| Crystal | Case | Method | Remark | ¹⁷O C_Q [MHz] |
|---|---|---|---|---|
| amorphous In-Ga-Zn-O (In:Ga:Zn = 2:1:2) | O atom (bonded to 1 In, 1 Ga and 2 Zn at 1.84 to 2.39 Å), quenched structure 6, no defects | r²SCAN with semicore states | such values missed their lab check; a learned potential made the glass | 4.26 |
| In-Ga-O in the amorphous phase (In:Ga at. ratio 2:1) | O atom (bonded to 1 In and 2 Ga; 3.68 Å from the defect) at interstitial H (charge -1; as a hydroxyl; nearest metals In at 2.8 Å, In at 2.8 Å, In at 3.0 Å, In at 3.0 Å and In at 3.2 Å) | HSE06 on r²SCAN geometries | such values missed their lab check; a learned potential made the glass; metals trap two of the electrons, and in HSE06 such forms are almost never as stable as charge +1; includes a lasting rearrangement of the glass | 6.08 |